Crystal & Space group & Method & Result \\
\hline
Ti4VIr5 & Pmmm & r²SCAN & density of states at the Fermi level with spin-orbit coupling 0.58 per eV per atom; cohesive energy with SOC 6.37 eV atom⁻¹ \\
Ba3Sn2Ge2 & Immm & r²SCAN & n(Ba 5p) per atom summed over filled states 6.0; mean energy of the filled barium 5p states measured from the Fermi level -14.14 eV; n(Sn 5s) per atom summed over filled states 1.6; mean energy of the filled tin 5s states measured from the Fermi level -7.26 eV; n(Sn 5p) per atom summed over filled states 3.4; mean energy of the filled tin 5p states measured from the Fermi level -2.14 eV \\